Calculations on a Ga atom (bonded to 4 O and 1 H; to 5 O without the defect; 1.81 Å from the defect) at an O vacancy with one H 2.6 Å away (charge -1; as H on metal; the missing O was bonded to 4 Ga; the metals nearest to the vacant site are Ga at 1.5 Å, Ga at 1.8 Å, Ga at 2.3 Å, Ga at 2.3 Å and Ga at 3.3 Å) in amorphous-phase Ga2O3 with r²SCAN (remark: not checked against measurements; a learned potential made the glass; metals trap two of the electrons; without the cell's charged background, about 0.2 eV higher per unit of positive charge; with the core hole its sign may differ) yield an initial-state Ga 1s binding-energy shift (relative to its element's mean in the defect-free film) of 0.01 eV and an initial-state Ga 1s binding-energy shift (relative to the same atom without the defect) of -0.07 eV. Calculations on an O atom (bonded to 1 In, 1 Ga and 2 Zn; 3.78 Å from the defect) at interstitial H (charge +1; as a hydroxyl; nearest metals Zn at 2.3 Å, Ga at 2.4 Å, Zn at 2.5 Å, Ga at 2.6 Å and Zn at 3.1 Å) in amorphous In-Ga-Zn-O (In:Ga:Zn = 1:1:4) with r²SCAN (remark: not checked against measurements; a learned potential made the glass; includes a lasting rearrangement of the glass; without the cell's charged background, about 0.2 eV higher per unit of positive charge; with the core hole its sign may differ) yield an initial-state O 1s binding-energy shift (relative to its element's mean in the defect-free film) of 0.52 eV and an initial-state O 1s binding-energy shift (relative to the same atom without the defect) of 0.03 eV. Calculations on S_P substitutional defect at a 30° Shockley partial with P core in gallium phosphide in F-43m (Burgers vector 1/6⟨112⟩, line along ⟨110⟩, glide plane (111), core structure: glide set, with its core atoms paired along the line, one defect per 15.4 Å of line) with HSE06 on r²SCAN geometries (remark: the same calculation in r2SCAN missed its lab check in Si; includes the potential of a charged line, which depends on the cell) yield a binding energy to the dislocation (positive if they attract, Fermi level 0.36 eV above the valence band) of -0.02 eV and a binding energy to the dislocation (positive if they attract, Fermi level 1.34 eV above the valence band) of 1.37 eV. Calculations on a Zr atom (bonded to 5 O at 1.94 to 2.25 Å and 1 Si at 2.88 Å; 2.0 Å from the defect's centre; 1.2 Å into the amorphous Hf0.5Zr0.5O2 from the interface) at an O vacancy (charge 0; 0.3 Å into the amorphous Hf0.5Zr0.5O2 from the interface) in a stack of amorphous Hf0.5Zr0.5O2 on amorphous SiO2 with PBEsol ΔSCF on HSE06 geometries (remark: atoms' shifts narrowly missed their lab check; one small model of the interface) yield a core-level Zr 3d binding-energy shift (relative to the mean line inside the amorphous Hf0.5Zr0.5O2 without the defect) of -0.38 eV, an initial-state part of the Zr 3d shift (relative to the mean line inside the amorphous Hf0.5Zr0.5O2 without the defect) of -0.35 eV and a final-state (screening) part of the Zr 3d shift (relative to the mean line inside the amorphous Hf0.5Zr0.5O2 without the defect) of -0.03 eV. Calculations on Ca incorporated on the Y sublattice complexed with F incorporated on the O sublattice in bixbyite yttrium oxide (charge -1, spin 1/2, on the Y site with 6 O at a mean 2.28 Å, about C1 symmetry, nucleus: Y with 6 O at 2.24 to 2.38 Å, 3.82 Å from the atom with the most spin) with DD-PBE0 on HSE06 geometries yield a net spin on the atom (in its Voronoi cell) of 0.137 electrons. Calculations on a C atom (in C6H14NSi; bonded to H, N and 2 C; one of 2 alike) of reacted SiH3(NiPr2) (split into C6H14NSi (on Ta) and 3 × H (on Ta)) on pristine tantalum (110) substrate (0.81 nm⁻² coverage) with r²SCAN on r²SCAN+rVV10 geometries (remark: other products may be lower; a charge-transfer final state, so the main line may lie higher) yield a Bader charge of C (with the core hole, counting its charge) of -0.72 e and an adsorbate's gain of Bader electrons with the core hole (which overstates the charge transfer) of 0.62. Calculations on interstitial O in MgO in Fm-3m (charge 0, D3d symmetry) with RPBE at r²SCAN's lattice yield a bond length O-O (at the defect) of 1.429 Å. Calculations on Mg-Hf co-doped wurtzite AlN with 8.33% Mg and 8.33% Hf on the cation sites ((0001) epitaxial film, biaxial strain of +2%, alloy modelled by one Al40Mg4Hf4N48 SQS, spatially uniform P reversal passing through hexagonal BN-like layers) with LDA (remark: not checked against measurements) yield a switching barrier of 160.4 meV per formula unit, an energy of the reversed state relative to the start, with the dopants left in place of 1.4 meV per formula unit and a spontaneous polarization (half the charge switched along c) of 112.5 μC/cm². With PBE0-D3(BJ) on r²SCAN+rVV10 geometries, we obtain for one Kr atom in vitreous La2Si2O7 (remark: not checked against measurements; a learned potential made the glass; in some cells a lower path may be missing, or the top is approximate, as no saddle converged, or what the saddle joins is unconfirmed, or one of the path's saddles is unconfirmed, so the barrier may be too low, or the energy may include a settling of the glass, or the gas only turns or shifts at the saddle, or counted from a lower form of the glass) a barrier to diffusion (highest point of the easiest path through the glass, relative to the lowest site, median over 5 cells) of 2.81 eV. Calculations on one Ar atom captured by the C monovacancy in titanium carbide in Fm-3m (argon with 6 Ti and 12 C in its coordination shell) with r²SCAN (remark: rough, from a coarse k-mesh) yield a relaxation volume of 11.7 Å³. With PBEsol on rescaled r²SCAN geometries, we obtain for cleavage along the (111) plane of tungsten disilicide in I4/mmm (C11b crystal, decohesion between two silicon planes initially 0.37 Å apart) (remark: not checked against measurements) a relaxed work of separation (both faces together, in the 1×1 cell) of 5.44 J/m², a rigid work of separation (both faces together, unrelaxed) of 5.96 J/m² and a peak traction (in rigid separation, estimated at r2SCAN's peak opening) of 42.1 GPa. With HSE06-D3(BJ)//r²SCAN+rVV10 with a ωB97M-V cluster correction, we obtain for the etch step (*Ge)2(*GeBr)GeBr + H2O(g) + H2O(g) → (*Ge)2(*GeBr)Ge(OH) + HBr(g) + H2O(g) (H2O replacing Br, with a second H2O as the proton's relay) on Ge(100)-(2×1), with one Br on each dimer atom (1.28 nm² cell) (remark: r2SCAN+rVV10 missed its lab check on barriers; the saddle may be that of another motion) an activation barrier (from the adsorbed state) of 1.26 eV, a transition-state energy (relative to the separated reactants) of 0.37 eV, a reverse barrier (from the adsorbed products) of 0.19 eV and an overall barrier (largest rise from any state to a later one, desorption included) of 1.69 eV.